SCAN gives L10 PdMn [P4/mmm, No. 123] (-2.25% uniaxial strain along [110], other dimensions held) a net spin moment of 0.0 μ_B/atom.
HSE06 predicts that Ba2SrNiO4 [C2/c] has a net spin moment of 0.2 μ_B/atom.
HSE06 gives hexagonal InFe [P6/mmm, No. 191] a net spin moment of 1.3 μ_B/atom.
HSE06 predicts that rhombohedral MoZnF6 [R-3, No. 148] has a net spin moment of 0.2 μ_B/atom.
r²SCAN+rVV10 predicts that monoclinic CoAuK2O4 [Pm, No. 6] has a net spin moment of 0.0 μ_B/atom.
r²SCAN+rVV10 gives monoclinic NiNaO2 [P2_1/c, No. 14] (+1.5% shear strain between [100] and [010]) a net spin moment of 0.2 μ_B/atom.
PBEsol predicts that tetragonal AlFeMn [P4/nmm, No. 129] has a net spin moment of 0.6 μ_B/atom.
PBEsol+SOC gives tetragonal Co2AgBO4 [I-42m, No. 121] (remark: not the ground state) a net spin moment of 0.7 μ_B/atom.